Pd3Pb2Se2 (space group #166) by r2SCAN -> plasma energy ħω_p (r2SCAN) 2.07 eV, ρph(77 K) from Ziman's formula with r2SCAN 28.01 uOhm cm, r2SCAN phonon-limited TCR at room temperature 0.34 % per K, Drude relaxation time at room temperature 9.0 fs, r2SCAN electrical resistivity anisotropy ratio (max/min) 1.17, lowest principal value of ρe-ph at room temperature from the r2SCAN functional 115.16 uOhm cm
LaNiPO (space group P4/nmm) by r2SCAN -> plasma energy ħω_p (r2SCAN) 4.00 eV, electrical resistivity of a square nanowire 8 nm wide at room temperature (r2SCAN) 51.4 uOhm cm, ρph(77 K) from Ziman's formula with r2SCAN 12.09 uOhm cm, r2SCAN phonon-limited TCR at room temperature 0.35 % per K, Drude momentum relaxation time at room temperature calculated with r²SCAN 5.2 fs, ratio of the largest to the smallest principal resistivity 165.91
RhPdBe2 (space group #65) by r2SCAN -> plasma energy ħω_p (r2SCAN) 6.25 eV, electrical resistivity of a square nanowire 8 nm wide at room temperature (r2SCAN) 18.8 uOhm cm, ρph(77 K) from Ziman's formula with r2SCAN 0.51 uOhm cm, r2SCAN phonon-limited TCR at room temperature 0.42 % per K, Drude momentum relaxation time at room temperature calculated with r²SCAN 25.7 fs, r2SCAN electrical resistivity anisotropy ratio (max/min) 1.1
ThSnPo (space group #139) by r2SCAN -> plasma energy ħω_p (r2SCAN) 2.80 eV, electrical resistivity of a square nanowire 8 nm wide at room temperature (r2SCAN) 69.9 uOhm cm, ρph(77 K) from Ziman's formula with r2SCAN 5.75 uOhm cm, r2SCAN phonon-limited TCR at room temperature 0.35 % per K, Drude relaxation time at room temperature 21.8 fs, r2SCAN electrical resistivity anisotropy ratio (max/min) 5.35
Pd4Cu3In (space group I4/mmm) by r2SCAN -> plasma energy ħω_p (r2SCAN) 5.58 eV, electrical resistivity of a square nanowire 8 nm wide at room temperature (r2SCAN) 20.1 uOhm cm, ρph(77 K) from Ziman's formula with r2SCAN 0.74 uOhm cm, r2SCAN phonon-limited TCR at room temperature 0.351 % per K, Drude relaxation time at room temperature 40.0 fs, r2SCAN electrical resistivity anisotropy ratio (max/min) 1.1
Cu3TiTe4 (space group #215) by r2SCAN -> plasma energy ħω_p (r2SCAN) 2.33 eV, electrical resistivity of a square nanowire 8 nm wide at room temperature (r2SCAN) 150.7 uOhm cm, ρph(77 K) from Ziman's resistivity formula 23.53 uOhm cm, r2SCAN phonon-limited TCR at room temperature 0.35 % per K, Drude momentum relaxation time at room temperature calculated with r²SCAN 7.2 fs, r2SCAN electrical resistivity anisotropy ratio (max/min) 1
Nb4ZnGaC2 (space group P-6m2) by r2SCAN -> plasma energy ħω_p (r2SCAN) 3.29 eV, electrical resistivity of a square nanowire 8 nm wide at room temperature (r2SCAN) 44.6 uOhm cm, ρph(77 K) from Ziman's resistivity formula 6.21 uOhm cm, r2SCAN phonon-limited TCR at room temperature 0.39 % per K, Drude momentum relaxation time at room temperature calculated with r²SCAN 10.6 fs, r2SCAN electrical resistivity anisotropy ratio (max/min) 4.69
Y3AlN (space group #221) by r2SCAN -> plasma energy ħω_p (r2SCAN) 3.22 eV, electrical resistivity of a square nanowire 8 nm wide at room temperature (r2SCAN) 58.3 uOhm cm, ρph(77 K) from Ziman's formula with r2SCAN 3.41 uOhm cm, r2SCAN phonon-limited TCR at room temperature 0.38 % per K, Drude momentum relaxation time at room temperature calculated with r²SCAN 18.6 fs, r2SCAN electrical resistivity anisotropy ratio (max/min) 1
Ca7Tl3N2 (space group #65) by r2SCAN -> plasma energy ħω_p (r2SCAN) 3.30 eV, electrical resistivity of a square nanowire 8 nm wide at room temperature (r2SCAN) 24.5 uOhm cm, ρph(77 K) from Ziman's formula with r2SCAN 7.52 uOhm cm, phonon-limited temperature coefficient of resistivity α (300 K) 0.35 % per K, Drude momentum relaxation time at room temperature calculated with r²SCAN 12.3 fs, r2SCAN electrical resistivity anisotropy ratio (max/min) 4.7
RhAgH2 (space group R-3m) by r2SCAN -> plasma energy ħω_p (r2SCAN) 5.69 eV, electrical resistivity of a square nanowire 8 nm wide at room temperature (r2SCAN) 16.9 uOhm cm, ρph(77 K) from Ziman's formula with r2SCAN 0.97 uOhm cm, phonon-limited temperature coefficient of resistivity α (300 K) 0.52 % per K, Drude momentum relaxation time at room temperature calculated with r²SCAN 19.7 fs, r2SCAN electrical resistivity anisotropy ratio (max/min) 1.03
NbPSe (space group #71) by r2SCAN -> plasma energy ħω_p (r2SCAN) 2.97 eV, electrical resistivity of a square nanowire 8 nm wide at room temperature (r2SCAN) 60.2 uOhm cm, ρph(77 K) from Ziman's formula with r2SCAN 6.41 uOhm cm, r2SCAN phonon-limited TCR at room temperature 0.39 % per K, Drude momentum relaxation time at room temperature calculated with r²SCAN 9.8 fs, ratio of the largest to the smallest principal resistivity 2.05
Heusler ScPd2Sn by r2SCAN -> plasma energy ħω_p (r2SCAN) 4.53 eV, electrical resistivity of a square nanowire 8 nm wide at room temperature (r2SCAN) 64.3 uOhm cm, ρph(77 K) from Ziman's formula with r2SCAN 10.73 uOhm cm, r2SCAN phonon-limited TCR at room temperature 0.34 % per K, Drude momentum relaxation time at room temperature calculated with r²SCAN 5.0 fs, r2SCAN electrical resistivity anisotropy ratio (max/min) 1
LaAg2Si2 (space group #139) by r2SCAN -> plasma energy ħω_p (r2SCAN) 4.31 eV, electrical resistivity of a square nanowire 8 nm wide at room temperature (r2SCAN) 35.2 uOhm cm, ρph(77 K) from Ziman's formula with r2SCAN 2.17 uOhm cm, phonon-limited temperature coefficient of resistivity α (300 K) 0.37 % per K, Drude momentum relaxation time at room temperature calculated with r²SCAN 17.9 fs, r2SCAN electrical resistivity anisotropy ratio (max/min) 1.05
LiPt3Sn2 (space group R-3m) by r2SCAN -> plasma energy ħω_p (r2SCAN) 5.67 eV, electrical resistivity of a square nanowire 8 nm wide at room temperature (r2SCAN) 23.4 uOhm cm, ρph(77 K) from Ziman's formula with r2SCAN 2.56 uOhm cm, r2SCAN phonon-limited TCR at room temperature 0.35 % per K, Drude momentum relaxation time at room temperature calculated with r²SCAN 12.2 fs, ratio of the largest to the smallest principal resistivity 2.06
Ba2N (space group #166) by r2SCAN -> plasma energy ħω_p (r2SCAN) 2.13 eV, electrical resistivity of a square nanowire 8 nm wide at room temperature (r2SCAN) 74.1 uOhm cm, ρph(77 K) from Ziman's formula with r2SCAN 11.07 uOhm cm, r2SCAN phonon-limited TCR at room temperature 0.37 % per K, Drude momentum relaxation time at room temperature calculated with r²SCAN 15.1 fs, ratio of the largest to the smallest principal resistivity 21.82
ScNbB3 (space group #63) by r2SCAN -> plasma energy ħω_p (r2SCAN) 4.64 eV, electrical resistivity of a square nanowire 8 nm wide at room temperature (r2SCAN) 15.3 uOhm cm, ρph(77 K) from Ziman's formula with r2SCAN 0.60 uOhm cm, r2SCAN phonon-limited TCR at room temperature 0.518 % per K, Drude momentum relaxation time at room temperature calculated with r²SCAN 16.8 fs, r2SCAN electrical resistivity anisotropy ratio (max/min) 2.24
CsRh2As2 (space group #139) by r2SCAN -> plasma energy ħω_p (r2SCAN) 3.27 eV, electrical resistivity of a square nanowire 8 nm wide at room temperature (r2SCAN) 32.3 uOhm cm, ρph(77 K) from Ziman's formula with r2SCAN 3.72 uOhm cm, r2SCAN phonon-limited TCR at room temperature 0.36 % per K, Drude momentum relaxation time at room temperature calculated with r²SCAN 19.8 fs, r2SCAN electrical resistivity anisotropy ratio (max/min) 8.68
LiMgPdAl (space group #129) by r2SCAN -> plasma energy ħω_p (r2SCAN) 6.73 eV, electrical resistivity of a square nanowire 8 nm wide at room temperature (r2SCAN) 16.7 uOhm cm, ρph(77 K) from Ziman's formula with r2SCAN 0.99 uOhm cm, r2SCAN phonon-limited TCR at room temperature 0.38 % per K, Drude momentum relaxation time at room temperature calculated with r²SCAN 15.1 fs, r2SCAN electrical resistivity anisotropy ratio (max/min) 1.47
AuCu3-type YIn3 (space group #221) by r2SCAN -> plasma energy ħω_p (r2SCAN) 6.56 eV, electrical resistivity of a square nanowire 8 nm wide at room temperature (r2SCAN) 28.7 uOhm cm, ρph(77 K) from Ziman's formula with r2SCAN 2.62 uOhm cm, r2SCAN phonon-limited TCR at room temperature 0.35 % per K, Drude momentum relaxation time at room temperature calculated with r²SCAN 8.6 fs, r2SCAN electrical resistivity anisotropy ratio (max/min) 1
Li2AgAl2 (space group #166) by r2SCAN -> plasma energy ħω_p (r2SCAN) 6.42 eV, electrical resistivity of a square nanowire 8 nm wide at room temperature (r2SCAN) 19.7 uOhm cm, ρph(77 K) from Ziman's formula with r2SCAN 0.63 uOhm cm, r2SCAN phonon-limited TCR at room temperature 0.40 % per K, Drude momentum relaxation time at room temperature calculated with r²SCAN 20.0 fs, ratio of the largest to the smallest principal resistivity 1.50
ordered ZrSb0.5P0.5 (space group #194) by r2SCAN -> plasma energy ħω_p (r2SCAN) 2.51 eV, electrical resistivity of a square nanowire 8 nm wide at room temperature (r2SCAN) 65.7 uOhm cm, ρph(77 K) from Ziman's formula with r2SCAN 3.96 uOhm cm, r2SCAN phonon-limited TCR at room temperature 0.38 % per K, Drude momentum relaxation time at room temperature calculated with r²SCAN 25.7 fs, ratio of the largest to the smallest principal resistivity 1.10
YNi2P2 (space group #139) by r2SCAN -> plasma energy ħω_p (r2SCAN) 4.23 eV, electrical resistivity of a square nanowire 8 nm wide at room temperature (r2SCAN) 26.3 uOhm cm, ρph(77 K) from Ziman's formula with r2SCAN 2.21 uOhm cm, r2SCAN phonon-limited TCR at room temperature 0.38 % per K, Drude momentum relaxation time at room temperature calculated with r²SCAN 15.6 fs, r2SCAN electrical resistivity anisotropy ratio (max/min) 1.54
KCu4Se3 (space group P4/mmm) by r2SCAN -> plasma energy ħω_p (r2SCAN) 2.26 eV, electrical resistivity of a square nanowire 8 nm wide at room temperature (r2SCAN) 89.2 uOhm cm, ρph(77 K) from Ziman's resistivity formula 18.38 uOhm cm, r2SCAN phonon-limited TCR at room temperature 0.343 % per K, Drude momentum relaxation time at room temperature calculated with r²SCAN 11.3 fs, r2SCAN electrical resistivity anisotropy ratio (max/min) 4.47
LiPdH2 (space group P4/mmm) by r2SCAN -> plasma energy ħω_p (r2SCAN) 6.36 eV, electrical resistivity of a square nanowire 8 nm wide at room temperature (r2SCAN) 10.4 uOhm cm, ρph(77 K) from Ziman's formula with r2SCAN 0.33 uOhm cm, r2SCAN phonon-limited TCR at room temperature 0.532 % per K, Drude momentum relaxation time at room temperature calculated with r²SCAN 17.9 fs, ratio of the largest to the smallest principal resistivity 3.94